At the DFT (r2SCAN) level, hexagonal Mg2Zr3Pd3 (space group P63/mcm, #193) shows a Bader partial charge averaged over Mg sites of 1.53 e, a Bader partial charge averaged over Zr sites of 1.32 e and a Bader partial charge averaged over Pd sites of -2.34 e.

According to r²SCAN+rVV10 shifted to the HSE06 gap, C13SbN2H11Br2 (space group Cm) has a zero-frequency electronic refractive index of 1.98, a clamped-ion dielectric permittivity ε(∞) of 3.90, a refractive index at a wavelength of 589 nm of 2.08, a long-wavelength refractive-index anisotropy of 0.556, a birefringence (λ = 589 nm) of 0.673 and an Abbe number of 10.

According to DFT (r2SCAN), tetragonal MgPd7Sb2As2 (space group I4/mmm, #139) has a computed bandgap energy of 0.00 eV.

According to r²SCAN+rVV10, K2Hg2SbAs (space group P3m1) has a computed bandgap energy of 0.00 eV.

At the r²SCAN+rVV10 level, monoclinic C4H3BrN2 (space group P21/c, #14) shows an electron mass in a direction 15° away from the perpendicular to the b–c plane of 2.3 m₀, an electron effective mass along a direction 15° from [001] of 4.7 m₀ and an electron effective mass along b of 38 m₀.

According to DFT (r2SCAN), tetragonal Sr2Mg4Ge3Si (space group P-4m2, #115) has a Sr 4d partial density of states at the Fermi level per eV per Sr atom of 0.14, a Ge 4s partial density of states at the Fermi level per eV per Ge atom of 0.018, a Ge 4p partial density of states at the Fermi level per eV per Ge atom of 0.50 and a Si 3p partial density of states at the Fermi level per eV per Si atom of 0.37.

According to DFT (r2SCAN), tetragonal PdPt2Cu5 (space group I4/mmm, #139) has a ΔH_f of -0.14 eV/atom.

At the DFT (r2SCAN) level, RbNa6BiO6 (space group R-3m) shows a 4p-projected electron count per Rb site in the occupied bands of 5.9, a DOS-weighted average of E − E_VBM over occupied Rb 4p states of -10.95 eV, a 6s-projected electron count per Bi site in the occupied bands of 1.1, a DOS-weighted average of E − E_VBM over occupied Bi 6s states of -7.89 eV, a 6p-projected electron count per Bi site in the occupied bands of 1.2 and a DOS-weighted average of E − E_VBM over occupied Bi 6p states of -2.91 eV.

At the DFT (r2SCAN) level, hexagonal La3RhPdPtSn3 (space group P-6, #174) shows an average Bader volume of La of 21.7 Å³, an average Bader volume of Rh of 21.6 Å³, an average Bader volume of Pd of 24.9 Å³, an average Bader volume of Pt of 27.5 Å³ and an average Bader volume of Sn of 24.6 Å³.

According to DFT (r2SCAN), orthorhombic CaZr2TeO8 (space group Cmmm, #65) has an effective mass of electrons of 0.80 m₀.

At the r²SCAN+U level, cubic K2LaPuO6 (space group Fm-3m, #225) shows a hull distance of 13 meV atom⁻¹ and a calculated density of 5.53 g/cm^3.

According to DFT (r2SCAN), hexagonal LaAgSn (space group P63/mmc, #194) has a ΔH_f of -0.71 eV/atom.

At the DFT (r2SCAN) level, orthorhombic Zr6RhCu5 (space group Cmmm, #65) shows a fractional change in magnetic moment per fractional change in volume of 4.34 and a bulk modulus B of 131 GPa.

At the hybrid DFT (HSE06) level, Cu12Sb3AsS16 (space group Amm2) shows a computed electronic band gap E_g with SOC included of 0.47 eV.

At the r²SCAN+rVV10 level, trigonal LaGeI (space group P-3m1, #164) shows a plasma energy ħω_p of 2.76 eV, an rms Fermi velocity ⟨v_F²⟩^(1/2) of 4.91 ×10⁵ m/s, an electrical resistivity times electron MFP of 35.7 ×10⁻¹⁶ Ω m², a ħω_p,min of 0.39 eV, a maximum Drude plasma frequency of 3.37 eV and a figure of merit ρλ along the optimal transport axis of 24.0 ×10⁻¹⁶ Ω m².

At the DFT (r2SCAN) level, Ca2AuZn2 (space group C2/m) shows a 5d-projected electron count per Au site in the occupied bands of 9.8, an occupied Au 5d band centre relative to E_F of -4.91 eV, a 3d-projected electron count per Zn site in the occupied bands of 10 and an occupied Zn 3d band centre relative to E_F of -7.44 eV.